## amorphous InGaZnO4 (cooled at 3 K/ps), O atom (bonded to 1 In, 1 Ga and 1 Zn; 2.93 Å from the defect) at an O vacancy holding one H (charge +1; as H on metal; the missing O was bonded to 1 In, 1 Ga and 2 Zn; nearest metals Zn at 1.8 Å, In at 2.2 Å, Zn at 2.3 Å, Zn at 3.0 Å and Ga at 3.1 Å)
LAK on r2SCAN geometries results
remark: such values missed their lab check; a learned potential made the glass
¹⁷O NMR quadrupolar coupling parameter C_Q: 5.11 MHz

## perovskite SrTiO3/CaHfO3 (001) superlattice, 1 then 1 cation planes per repeat, zero-stress cell, Pc (No. 7)
DFT (LDA) results
remark: not checked against measurements
theoretical energy band gap: 2.62 eV

## perovskite SrTiO3 with 1 La for Sr and 1 Sc for Ti in 8 formula units, one quasi-random cell, stress-free, space group R3, pseudocubic axes a ≤ b ≤ c
DFT (LDA) results
remark: the same calculation in PBEsol on the r2SCAN+rVV10 structure missed its lab check; its symmetry isn't settled
optical dielectric constant ε_opt (E ∥ a): 5.98
b-axis optical permittivity: 5.98
ε∞ along c: 5.98

## P adsorbed on free-standing single-layer 2H-MoTe2
hybrid DFT (HSE06) results
preferred charge state when the Fermi level lies at the middle of the band gap: 0.00 e
stable charge state, max.: 1 e
lowest stable charge state: -1 e

## the reaction CH2C(O)CHO* → CH2C(O)CO* + H* on Cu(111)
rev-vdW-DF2 results
breaking C-H bond distance at the TS: 1.71 Å
imaginary frequency of the transition state (magnitude, rigid slab): 526 1/cm
Q_ads^TS (Bader, net): -0.70 e
ZPE(TS) − ZPE(reactant state): -0.20 eV

## unpassivated silicon (100) in the p(2×2) tilted-dimer structure, surface Si atom (bonded to 3 Si, and to C of the adsorbate; 0.3 Å below the adsorbate-free surface's top heavy atom; one of 2 alike) beside intact adsorbed C2H4, adsorption density 0.85 nm⁻²
r2SCAN+rVV10 results
interatomic distance between bonded Si atoms: 2.35 Å
interatomic distance of the Si-C bond (substrate to adsorbate): 1.94 Å

## dissociation step *CCCCC → *CCC + *C2 on the (110) facet of Mo
r2SCAN+rVV10//rev-vdW-DF2 results
remark: the same calculation in rev-vdW-DF2 missed its lab check
forward activation barrier from the adsorbed reactant: 0.62 eV

## amorphous indium gallium zinc oxide with an atomic ratio of In:Ga:Zn = 3:1:2, Zn atom (bonded to 4 O at 1.89 to 2.08 Å), sample 2, generated by quenching, no defect introduced
r2SCAN with semicore states results
remark: such values missed their lab check; a learned potential made the glass
⁶⁷Zn C_Q: -24.3 MHz

## monoclinic (P21/c) ZrO2 with Ce on 9.38% of the cation sites, stress-free, one quasi-random Zr29Ce3O64 cell
DFT (LDA) results
remark: not checked against measurements
theoretical energy band gap (counting any defect levels): 2.25 eV

## Pt-Ga compound Pt2Ga (Pmma), relaxed using the r2SCAN functional, b the shortest axis and a the longest
DFT (PBEsol) results
product of bulk resistivity and electron mean free path for current along a, with constant mean free path: 60.4 ×10⁻¹⁶ Ω m²
ρ₀λ product along b (constant mean free path approximation): 41.1 ×10⁻¹⁶ Ω m²
product of bulk resistivity and electron mean free path for current along c, with constant mean free path: 81.7 ×10⁻¹⁶ Ω m²
product of bulk resistivity and electron mean free path ρ0λ (constant λ, conductivity averaged over directions): 56.4 ×10⁻¹⁶ Ω m²

## amorphous ternary oxide containing indium and gallium in a mole ratio of 1 to 1, Ga atom (neighbours O at 1.83, 1.84 and 1.87 Å; H at 1.98 Å; nearest metal Ga at 2.92 Å; 1.98 Å from the defect) with the most spin in its sphere at an O vacancy holding two H (charge +1; as H2; the missing O was bonded to 3 Ga; nearest metals Ga at 1.8 Å, Ga at 2.2 Å, Ga at 2.3 Å, Ga at 3.3 Å and In at 3.4 Å)
LAK on r2SCAN geometries results
remark: not checked against measurements; a learned potential made the glass; it may ionize in a larger cell; the isotropic part lacks core polarization; this form is never the stable one in HSE06
A_iso(⁶⁹Ga): 1315 MHz
principal value of A(⁶⁹Ga) with the smallest magnitude: 1260 MHz
principal ⁶⁹Ga hyperfine coupling constant of intermediate magnitude: 1262 MHz
largest-magnitude principal value of the ⁶⁹Ga hyperfine tensor: 1422 MHz

## Pb2ZrTiO6 (R3m), interstitial C
DFT (r2SCAN) results
net atomic charge of C from Bader analysis, defect charge state +4: 2.28 e
net atomic charge of C from Bader analysis, defect charge state -2: -0.66 e

## isolated Ir atom on defective free-standing ML InSe (one V_Se, upper face), deposited from above, final relaxed position, 63 atoms in the periodic sheet
HSE06+rVV10 on r2SCAN+rVV10 geometries results
energy of the highest occupied state referenced to the atom-side vacuum level: -6.44 eV
lowest unoccupied level relative to vacuum on the atom side: -4.79 eV

## monoclinic HfO2 (P21/c), vacancy of O, on the O site with 4 Hf neighbours at a mean 2.20 Å, net spin 0 μB at charge 0 and 1 μB at charge -1
DD-r2SCAN results
(0/1−) defect level above the top of the valence band: 5.82 eV
(0/1−) defect level below the bottom of the conduction band: 0.76 eV

## elementary step CH3C(C)C(CH2)CH3* + * → CH3C(CH2)C(C)CH2* + H* on Ru(10-15)
harmonic transition-state theory on r2SCAN+rVV10//rev-vdW-DF2 results
remark: the same calculation in rev-vdW-DF2 missed its lab check on barriers
log10 of the rate constant of the forward reaction in s⁻¹ at 200 °C: 12.0
log10 of the rate constant of the forward reaction in s⁻¹ at 300 °C: 12.1
log10 of the rate constant of the forward reaction in s⁻¹ at 400 °C: 12.2
log10 of the reverse rate constant in s⁻¹ at 300 °C, per site at unit coverages: 7.4

## amorphous In-Ga-Zn oxide (In:Ga:Zn = 1:1:4), O atom (neighbours Ga at 1.86 Å (which has 4 O), Ga at 1.91 Å (4 O), Zn at 2.06 Å (4 O)), defect-free, quenched sample 3
LAK ΔSCF on r2SCAN geometries results
remark: not checked against measurements; a learned potential made the glass
O 1s core-level binding energy shift relative to the O average in the defect-free film: 0.25 eV